Calculated properties

Formula  Space group  System  Functional  Remark  Result
isolated neutral Mg–Lu atom pair  -  CM-frame energies, classical scattering off the repulsive wall of the lowest electronic state found  scalar-relativistic r2SCAN  not checked against measurements  momentum-transfer cross section (at 100 eV) 3.82 Å²; momentum-transfer cross section (at 300 eV) 2.19 Å²; momentum-transfer cross section (at 1000 eV) 1.12 Å²; momentum-transfer cross section (at 3000 eV) 0.561 Å²
amorphous In-Ga-Zn oxide (In:Ga:Zn = 1:1:4)  -  O atom (bonded to 4 Zn at 1.91 to 2.18 Å), defect-free, quenched sample 4  HSE06 on r2SCAN geometries  such values missed their lab check; a learned potential made the glass; the sign means little, as η is near 1  quadrupole coupling C_Q of ¹⁷O 1.11 MHz
SiO2(101) (α-cristobalite, single SiOH: 4.9 nm⁻²)  -  Hf atom (in C6H18HfN3OZn; bonded to O and 3 N) of the adsorbed product of the step Zn-O-H* + Hf(NMe2)4 → Zn-O-Hf(NMe2)3* + HNMe2 (earlier: ZnMe2 binds at O-H and loses Me as CH4, then H2O replaces the grafted group's Me with OH, releasing CH4), areal coverage of 0.61 per square nanometer  PBEsol ΔSCF on r2SCAN+rVV10 geometries  its lab check passed, but had no case like this; its calibration, in a metal, may not carry over; the product may have lower forms; less sure for a transition metal in a compound  core-level Hf 4f7/2 binding energy (from the vacuum level of the adsorbate-free surface, calibrated to one measured line) 20.77 eV
Si(100) slab with Br surface coverage of 10.2 atoms per square nanometre, built from the bare p(2×2) surface with buckled dimers  -  reaction Br(g) → Br(surface), 1.18 nm^2 surface supercell  RPBE//r2SCAN+rVV10  r2SCAN+rVV10 missed its lab check on metals; a rebuilt layer, which a real surface needn't reach  mean reaction energy (from zero up to this coverage) -2.48 eV
acac-release step BHOC(CH3)(CHC(CH3)(O))* ⟶ acac* + BH* at the Mo(111) surface  -  acac: acetylacetonate  r2SCAN+rVV10//rev-vdW-DF2  the same calculation in rev-vdW-DF2 missed its lab check; the barrier may be too low, as DFT didn't follow the whole path  activation barrier from the adsorbed reactant 0.74 eV
GaP  F-43m  intrinsic SF on (111), normal strain of +3% across the plane (positive = tensile), σ⊥ held at the resulting value and its work included  r²SCAN  -  expansion normal to the fault 0.024 Å; step in an electron's potential energy across the fault (going towards the cation face) -0.004 eV
an N vacancy near the interface of SiO2 on GaN(1-100)  -  1.8 Å into the GaN from interface 2, at a site bonded to 4 Ga  HSE  one site in one model; the defect moves or rebonds away from this site; a charge may be bound only by the small cell; this method missed its lab check  isotropic Ga-69 hyperfine coupling of the atom with the most spin (charge state +2) 1197.0 MHz
otherwise H-covered 4H-SiC(000-1) with bilayer steps  -  reaction SiCl2(g) + CH3* → CH2(SiHCl2)* (insertion in a surface bond) at a surface Si atom at a step's edge, a neighbouring Si bears H, 2.62 nm² cell  r2SCAN+rVV10  -  zero-point correction to the activation barrier (from the adsorbed state) -0.11 eV; zero-point correction to the transition-state energy (relative to the separated reactants) -0.08 eV; zero-point correction to the adsorption energy before reaction 0.03 eV; zero-point correction to the reaction energy (from the separated reactants to the product) 0.01 eV
Tl  Im-3m  r2SCAN structure  r2SCAN + Boltzmann transport with a constant mean free path  this method missed its lab check; the lattice has imaginary phonons at 295 K in one or more functionals; the bands' parts of the mean Hall coefficient nearly cancel, so unequal scattering could change even its sign  apparent carrier density from the size of the mean Hall coefficient at 295 K 16.9 ×10²² cm⁻³; Hall mobility at 295 K per nm of mean free path 0.383 cm²/(V s)
amorphous indium gallium zinc oxide with an atomic ratio of In:Ga:Zn = 10:1:1  -  In atom (bonded to 7 O; to 5 O without the defect; 3.96 Å from the defect) at an O vacancy holding two H (charge 0; as two H on metals; the missing O was bonded to 3 In and 1 Zn; nearest metals In at 2.1 Å, In at 2.2 Å, Zn at 2.3 Å, In at 3.1 Å and In at 3.2 Å)  r²SCAN  not checked against measurements; a learned potential made the glass; with the core hole its sign may differ  initial-state In 1s binding-energy shift (relative to its element's mean in the defect-free film) -0.14 eV; initial-state In 1s binding-energy shift (relative to the same atom without the defect) -0.44 eV
gaseous Fe(dmbd)(CO)2  -  name: dicarbonyl(2,3-dimethylbutadiene)iron  ωB97M-V//ωB97X-D3(BJ)  a ground state's spin is unsure  Fe 3d share of the orbital emptied by vertical ionization 84 %; C 2p share of the orbital emptied by vertical ionization 9 %; O 2p share of the orbital emptied by vertical ionization 5 %; root-mean-square radius of the orbital emptied by vertical ionization 1.2 Å
amorphous indium gallium zinc oxide with an atomic ratio of In:Ga:Zn = 1:3:6  -  O atom (bonded to 1 In, 1 Ga and 1 Zn; 3.00 Å from the defect) at interstitial H (charge -1; as a hydroxyl; nearest metals Ga at 2.4 Å, Zn at 2.6 Å, In at 2.7 Å, In at 2.7 Å and Zn at 3.0 Å)  HSE06 on r2SCAN geometries  such values missed their lab check; a learned potential made the glass; metals trap two of the electrons, and in HSE06 such forms are almost never as stable as charge +1  quadrupole coupling C_Q of ¹⁷O 2.56 MHz